Computed values

dissociation of adsorbed cyclo[C(CHCH$_3$)CHCHCHCHCH] into cyclo[C(CHCH$_2$)CHCHCHCHCH]* and H* on Mo(110) by rev-vdW-DF2 (remark: not checked against measurements) -> reaction energy for separately adsorbed reactants and products -0.69 eV
reaction Al(acac)(CH3)* → Al(CH3)* + acac* on Ru(0001), acac: acetylacetonate by rev-vdW-DF2 (remark: this method puts whole depositions too far uphill) -> reaction energy for separately adsorbed reactants and products 0.87 eV